Simulation summary

compound  symmetry  case  theory  remark  defect formation enthalpy ΔH$_f$ [eV]
ScHfSb  P4/nmm  point defect Sc$_\text{i}^{0}$, supercell size: 24 atoms, reference: pure elements  optB86b-vdW  doubtful: it includes the strain energy of another functional's geometry  2.65
MgIrRhAl  F-43m  neutral Ir-on-Mg antisite, 32-atom cell, from the pure elements  PBEsol  -  1.83
YAlSi$_2$  P$\bar{3}$m1  point defect Vac$_\text{Y}^{0}$, supercell size: 32 atoms, reference: pure elements  PET-MAD-S 1.6 (machine-learned potential)  -  3.12
BaCaSbBr  R$\bar{3}$m  point defect Vac$_\text{Ca}^{0}$, supercell size: 32 atoms, reference: pure elements  HSE06  doubtful: it includes the strain energy of another functional's geometry  4.28
BaCa2LaNi  P4/mmm  neutral La-on-Ba antisite, 30-atom cell, from the pure elements  vdW-DF2  -  0.28
PdNb$_2$S$_2$Se$_4$  C2/m  point defect Vac$_\text{Se}^{0}$ (next to 2 Nb and 1 Pd), supercell size: 27 atoms, reference: pure elements  HSE06  doubtful: it includes the strain energy of another functional's geometry  2.49
Li$_2$MnZrSe$_4$  P2/m  point defect Vac$_\text{Mn}^{0}$, supercell size: 32 atoms, reference: pure elements  PBEsol  not the ground state  0.61
RhCo$_5$Ni$_2$  Pmmn  point defect Co$_\text{Ni}^{0}$, supercell size: 32 atoms, reference: pure elements  HSE06  doubtful: it includes the strain energy of another functional's geometry  -0.41
K$_3$AuSe$_2$  R$\bar{3}$c  point defect Se$_\text{Au}^{0}$, supercell size: 24 atoms, reference: pure elements  HSE06  doubtful: it includes the strain energy of another functional's geometry  1.37
La$_4$SnAsS$_2$  P2/m  point defect H$_\text{i}^{0}$, supercell size: 32 atoms, reference: pure elements  r2SCAN+SOC  -  -0.22
KTlTeSe4  Cm  neutral K vacancy, 28-atom cell, from the pure elements  r²SCAN  -  3.19
Zr$_3$Co$_2$PdAl$_3$  P31m  point defect Al$_\text{Co}^{0}$, supercell size: 27 atoms, reference: pure elements  PBEsol  -  0.32
Li$_3$LuBr$_6$  C2  point defect Vac$_\text{Br}^{0}$ (site 2 of 3), supercell size: 30 atoms, reference: pure elements  r²SCAN  -  4.41
Sr$_2$MgS$_3$  P$\bar{3}$m1  point defect Cu$_\text{i}^{0}$, supercell size: 24 atoms, reference: pure elements  BLYP  doubtful: it includes the strain energy of another functional's geometry  3.19
Pt$_2$Cu$_2$Al  R$\bar{3}$m  point defect Vac$_\text{Al}^{0}$, supercell size: 35 atoms, reference: pure elements  r2SCAN+rVV10+SOC  doubtful: it includes the strain energy of another functional's geometry  1.21
MgCdO2  Pmmn  neutral Cd-on-Mg antisite, 32-atom cell, from the pure elements  optB86b-vdW  doubtful: it includes the strain energy of another functional's geometry  3.85
Sn$_2$S$_3$Te  -  point defect Vac$_\text{Te}^{0}$ in a sheet, supercell size: 36 atoms, reference: pure elements  HSE06  doubtful: it includes the strain energy of another functional's geometry  1.64
Cd$_4$STe$_3$  R3m  point defect Vac$_\text{Te}^{0}$ (site 1 of 3), supercell size: 32 atoms, reference: pure elements  WC  doubtful: it includes the strain energy of another functional's geometry  2.95
YTaAl  P4/nmm  point defect Vac$_\text{Al}^{0}$, supercell size: 24 atoms, reference: pure elements  PBEsol  -  2.41
ScGe  Pnma  point defect Ge$_\text{i}^{0}$, Sc-rich limit, 32-atom supercell  SevenNet-l3i5 (machine-learned potential)  -  3.96
In$_2$S  R$\bar{3}$m  point defect In$_\text{i}^{0}$, In-rich limit, 24-atom supercell  PBEsol  -  0.79
CsCl-type CaPd  -  point defect Vac$_\text{Ca}^{0}$, Ca-rich limit, 32-atom supercell  r2SCAN+SOC  doubtful: it includes the strain energy of another functional's geometry  2.81
LiCoPO4  C2/c  neutral Li-on-P antisite, 42-atom cell, from the pure elements  HSE06  doubtful: it includes the strain energy of another functional's geometry  8.66
Mg$_4$RhCu$_3$  P4/mmm  point defect Rh$_\text{Cu}^{0}$ (site 1 of 3), supercell size: 32 atoms, reference: pure elements  PBEsol  -  -0.91
Cd7STe6  R3m  neutral Te vacancy (site 5 of 6), 42-atom cell, from the pure elements  PBEsol  -  2.48
Ni  R-3m  neutral Ni vacancy (site 1 of 2), 27-atom cell, from the pure elements  r²SCAN  -  1.40
ZnN$_6$  C2  point defect Vac$_\text{N}^{0}$ (site 8 of 8), Zn-rich limit, 42-atom supercell  SCAN+rVV10  doubtful: it includes the strain energy of another functional's geometry  0.51
ScSnO$_2$  R$\bar{3}$m  point defect Vac$_\text{Sc}^{0}$, supercell size: 28 atoms, reference: pure elements  r2SCAN+SOC  doubtful: it includes the strain energy of another functional's geometry  8.61
CaPt$_2$ZnSi  P4/nmm  point defect Vac$_\text{Si}^{0}$, supercell size: 30 atoms, reference: pure elements  optB88-vdW  doubtful: it includes the strain energy of another functional's geometry  1.65
L12 AgCu$_3$  Pm$\bar{3}$m  point defect Ag$_\text{Cu}^{0}$, Ag-rich limit, 32-atom supercell  MACE-MPA-0 (machine-learned potential)  -  0.32
Co$_4$PtNiAl$_2$  C2/m  point defect Co$_\text{Al}^{0}$, supercell size: 32 atoms, reference: pure elements  HSE06  doubtful: it includes the strain energy of another functional's geometry  0.61
NbMoCr$_2$N$_2$  P4mm  point defect Vac$_\text{N}^{0}$ (next to 1 Cr, 4 Mo and 1 Nb), supercell size: 24 atoms, reference: pure elements  r²SCAN  -  1.09